First-principles data

gaseous ScF⁺, doublet, cation of: scandium monofluoride by ωB97X-D3(BJ) -> Sc–F distance 1.790 angstrom
gaseous ScFCl2⁻, doublet, anion of: dichlorofluoroscandium by ωB97X-D3(BJ) -> Sc–F distance 1.907 angstrom, central atom–ligand distance d(Sc–Cl) 2.411 angstrom, Cl–Sc–Cl valence angle 123 degrees, θ_min(Cl–Sc–F) 118 degrees, widest angle at scandium between Sc–Cl and Sc–F bonds 119 degrees
gaseous ScF3, name: scandium trifluoride by ωB97X-D3(BJ) -> central atom–ligand distance d(Sc–F) 1.846 angstrom, F–Sc–F valence angle 120 degrees